compound & symmetry & case & theory & remark & result \\
\hline
HfZrO4 & Pc & Si on Hf's site next to Si on Hf's site, polar orthorhombic phase, Hf and Zr in alternate (001) planes, charge +1, spin 1/2, about C1 symmetry, nucleus: Si with 5 O at 1.68 to 1.81 Å, part of the defect, 1.81 Å from the atom with the most spin & hybrid DFT (HSE06) & a lower, rearranged state exists & net spin on the atom (in its Voronoi cell) -0.014 electrons; net s spin on the atom (in its PAW sphere) -0.004 electrons; net p spin on the atom (in its PAW sphere) -0.008 electrons; net d spin on the atom (in its PAW sphere) -0.003 electrons \\
gaseous SiMeCl & - & name: chloro(methyl)silicon & binary-encounter-Bethe (BEB) theory on G0W0 levels//ωB97X-D3(BJ) & not checked against measurements & total electron-impact ionization cross section at 70 eV 10.4 Å²; total electron-impact ionization cross section at 100 eV 9.74 Å²; total electron-impact ionization cross section at 200 eV 7.34 Å²; total electron-impact ionization cross section at 500 eV 4.13 Å²; total electron-impact ionization cross section at 1000 eV 2.46 Å² \\
Cu at the coherent interface of Rh(111) with Ru(0001) & - & one solute atom per 0.75 nm², matched at 1:1 surface cells, rotated by 0°, Ru strained by -0.6% and -0.6% & RPBE & the same calculation in r2SCAN missed its lab check; an idealized interface, with no sites tried inside the Ru; the conductor would break within itself first & Rice-Wang change in the work of separation per solute atom (negative if embrittling) (solute on the Ru fracture surface) 0.03 eV \\
anatase TiO2 with 1 Gd for Ti and 1 F for O in 16 formula units & - & lowest arrangement found, stress-free, space group Pm & r²SCAN+rVV10 & not checked against measurements; functionals give different space groups & mean bond length of Ti 1.942 Å; shortest bond of Ti 1.832 Å; effective coordination number of Ti 5.8; largest displacement of Ti from its ideal site 0.21 Å; mean bond length of Gd 2.218 Å; shortest bond of Gd 2.135 Å \\
4H-silicon carbide & - & defect pair of a Si antisite on the C site and a vanadium atom occupying a Si lattice site, 4H polytype, charge 0, spin 1/2, on the quasi-cubic site of C and the quasi-cubic site of Si, about C1 symmetry, nucleus: Si with 3 Si at 2.18 to 2.19 Å and 1 V at 2.28 Å, part of the defect, 2.28 Å from the atom with the most spin & PBEsol on HSE06 geometries & the isotropic part lacks core polarization & isotropic ²⁹Si hyperfine coupling a 32.3 MHz; axial ²⁹Si hyperfine coupling b (A∥ = a + 2b) -0.09 MHz \\
2H-MoS2 & P63/mmc & La on Mo's site & hybrid DFT (HSE06) & not checked against measurements & lowest stable charge -2 e \\
single-layer α-In$_{2}$Se$_{3}$-structured AlGaSe$_{3}$ with atomic planes Se/Al/Se/Ga/Se from the bottom up & - & initialized polar with the tetrahedrally coordinated metal underneath the octahedrally coordinated one, then relaxed & DFT (r2SCAN) & not checked against measurements; another form is lower than the polar one & lattice constant 3.787 Å; thickness between its outer atomic planes 6.25 Å; height of the middle anion above the metals' mean 0.335 Å; out-of-plane 2D polarization (positive upward) -12.43 pC/m; electrostatic potential step (vacuum above minus below) -1.404 V \\
fourth intermediate in the aqueous cleavage of the Si-N bond of Si(NH2)2(OH)-NHSiH3 (a cluster model of silicon nitride) by H3PO4 & - & 4 further explicit waters, etchant at 1 mol/L, associative path; at this point: adduct & B3LYP-D4/C-PCM & - & Si-N distance (bond to the leaving group) 1.818 Å \\
monoclinic hafnia & P2$_{1}$/c & defect pair of a C atom occupying an O lattice site and a La atom occupying a Hf lattice site, O site surrounded by 3 Hf atoms averaging 2.08 Å away, m$_{tot}$(q = +2) = 1 μB, m$_{tot}$(q = +1) = 2 μB, q = +2 not in its ground-state configuration & hybrid DFT (HSE06) & it has rearranged away from the named sites; one charge is never the lowest (negative U); such values missed their lab check & relaxation energy (charge +2, from the geometry of charge +1) 1.35 eV; Huang Rhys factor (charge +2, from the geometry of charge +1) 38; effective phonon energy (charge +2, along the +2/+1 configuration coordinate) 31 meV; relaxation energy (charge +1, from the geometry of charge +2) 1.51 eV; Huang Rhys factor (charge +1, from the geometry of charge +2) 42; effective phonon energy (charge +1, along the +2/+1 configuration coordinate) 32 meV \\
a-In-Zn-O (cation ratio In:Zn = 1:1) & - & O atom (bonded to 2 In and 1 Zn; 2.57 Å from the defect) at interstitial H (charge -1; as H on metal; nearest metals Zn at 1.6 Å, In at 1.9 Å, Zn at 2.2 Å, In at 3.2 Å and In at 3.2 Å) & HSE06 on r²SCAN geometries & such values missed their lab check; a learned potential made the glass; usually not the lowest form at this charge & quadrupole coupling C_Q of ¹⁷O 5.44 MHz \\
vacuum-separated HfO$_{2}$ (001) slab containing 6 cation planes and constructed from the antipolar orthorhombic structure (space group Pbca) & - & Al in the cation layer nearest the surface, 2 Al-for-Hf substitution and 1 missing O per 52 Å² cell, nothing adsorbed, axes of the 10.0 × 5.2 × 5.0 Å cell & r²SCAN+rVV10 & not checked against measurements & mean change on doping in the bond vectors of cation layer 1 (counted from the face near the dopants) 0.68 Å; mean change on doping in the bond vectors of cation layer 2 (counted from the face near the dopants) 0.42 Å; mean change on doping in the bond vectors of cation layer 3 (counted from the face near the dopants) 0.13 Å; mean change on doping in the bond vectors of cation layer 4 (counted from the face near the dopants) 0.07 Å; mean change on doping in the bond vectors of cation layer 5 (counted from the face near the dopants) 0.02 Å; mean change on doping in the bond vectors of cation layer 6 (counted from the face near the dopants) 0.01 Å \\
gas-phase dissociative ionization e⁻ + TaCl3(OiPr)2 → TaCl2(OiPr)2⁺ + Cl + 2 e⁻ & - & - & PBE0-D3(BJ)//ωB97X-D3(BJ) & not checked against measurements & thermochemical threshold energy at 0 K 9.64 eV \\
ZrB2 & P6/mmm & F migration by the interstitial mechanism, in the fastest direction, within the (001) plane, under 1 bar each of HF and H2, as if the solution stayed dilute and no compound formed & RPBE + harmonic transition-state theory on rescaled r²SCAN geometries and vibrations & not checked against measurements & log10 of the permeability in atoms/(m s) (100 °C) -78.1; log10 of the permeability in atoms/(m s) (400 °C) -35.6; log10 of the permeability in atoms/(m s) (800 °C) -15.8 \\
GeSe$_{2}$ (amorphous) & - & one CO2 molecule, transition state at a single cell's bottleneck: centre to nearest atom of the empty glass 1.75 Å, shortest guest–glass separation C···Se 2.99 Å & r²SCAN+rVV10 & a learned potential made the glass; counted from a lower form of the glass & Bader charge of the molecule -0.11 e; longest bond length in the molecule 1.172 Å; largest displacement of an atom of the glass 1.69 Å; strain energy of the glass 0.96 eV \\
diamond (carbon) & - & defect pair of Mg on a lattice site and an interstitial H atom, charge +1, spin 1, about C3v symmetry, nucleus: C with 4 C at 1.47 to 1.56 Å, 1.47 Å from the atom with the most spin, mean of 6 alike & r²SCAN on HSE06 geometries & in a test radical the isotropic part was over 25% off the all-electron value & isotropic ¹³C hyperfine coupling a -6.33 MHz; axial ¹³C hyperfine coupling b (A∥ = a + 2b) 1.38 MHz \\
dissociation of adsorbed HCOOH into adsorbed CHOH and O on CH$_{3}$-precovered Ru(0001) (5.9 CH$_{3}$ per nm²) & - & slab cell with a surface area of 1.02 nm² & RPBE//rev-vdW-DF2 & - & activation barrier from the adsorbed reactant 1.19 eV; energy of the transition state less that on the clean surface, both relative to the gas 0.50 eV \\